Computed values

tetragonal InGa$_2$Al$_2$As$_5$ in I$\bar{4}$m2, tetragonal, ε$_{biax}$ = +3% in the (001) plane by GGA-PBEsol (remark: doubtful: the gap is so narrow that the bands may be inverted) => electron effective mass 0.03 electron masses
orthorhombic Mn$_2$Co in Fmmm, orthorhombic by optB86b-vdW => volume 10.7 Å³ per atom
rhombohedral TiVSi in R3m, rhombohedral by GGA-PBEsol => lattice constant a 6.879 Å, lattice constant c 13.43 Å, density 4.593 g/cm³, mean distance to the nearest neighbour 2.419 Å, shortest distance from Ti to its first shell of neighbours 2.437 Å, longest distance from Ti to its first shell of neighbours 2.787 Å
orthorhombic CdHgZnSe$_3$ in Imm2, orthorhombic, -0.75% [100] uniaxial strain by Stillinger-Weber (force field) => volume 26.0 Å³ per atom